DFT results

Calculations on BaLaCuO4 [Fmm2, orthorhombic] with r2SCAN yield a density of states within about 0.4 eV of the Fermi energy of 0.262 states/eV per atom.

Calculations on Ta3Pd [Cmmm, orthorhombic] with HSE06 (remark: doubtful: it includes the strain energy of another functional's geometry) yield a heat of formation of -0.21 eV/atom.

Calculations on the point defect C_O (next to 2 Cu) in Sr2CuO3 [Immm, orthorhombic] (6.67% C) with r2SCAN yield a density of states within about 0.4 eV of the Fermi energy of 0.222 states/eV per atom.

With r2SCAN, we obtain for the point defect V_Mg⁰ (14-fold site) in ordered Ba0.75Sr0.25Mg [P4/mmm, tetragonal] (32-atom cell, from the pure elements) a defect formation enthalpy ΔH_f of 0.57 eV.

Calculations on the (010) surface of Pt5NiGe4 [Amm2] (5.2 Å film) with PBEsol yield a surface energy per unit area of 1.37 J/m2.

Calculations on ordered KI0.75Cl0.25 [Pm-3m, cubic] with PBEsol yield a heat of formation of -1.69 eV/atom.

Calculations on the (110) surface of ZrTiMoPd [F-43m] (9.1 Å film) with mBEEF yield a work function Φ of 4.27 eV.

With HISS+SOC, we obtain for In3AlAs2Sb2(11-20) surface [P3m1, trigonal] (4.4 Å film) an IP of 5.75 eV.

Calculations on a vanadium substitutional on Ti in K2HTiF7 [P21/m, monoclinic] (1 in 4) with r2SCAN (remark: doubtful) yield a calculated largest energy gap near the Fermi level of 3.196 eV.

Calculations on FePd3Au [C2/c] with r2SCAN+rVV10 yield a density of states within about 0.4 eV of the Fermi energy of 0.633 states/eV per atom, an electron spin polarization in an energy window around E_F of -48.42 % and a highest spin moment of any atom of 3.555 Bohr magnetons.

With HSE06, we obtain for La5PSe4 [I4/mmm, tetragonal] a density of states within about 0.4 eV of the Fermi energy of 0.417 states/eV per atom.

Calculations on PbCd3S4(010) surface [Cm, monoclinic] (8.4 Å film) with HSE06 yield a surface energy per unit area of 0.27 J/m2.